DFT results

Within r²SCAN+rVV10, the reaction O-H* + HfCp2Cl2 → O-Hf(C5H5)Cl2* + CpH (HfCp2Cl2 = dichlorobis(cyclopentadienyl)hafnium) on amorphous SiO2 surface bearing 4.1 OH groups per nm² (1.45 nm² cell) (remark: this method missed its lab check on barriers; a higher saddle may lie on the way; one patch of a glass that a learned potential made; the slab has a lower form) is found to have a TS energy relative to separated reactants of 0.07 eV.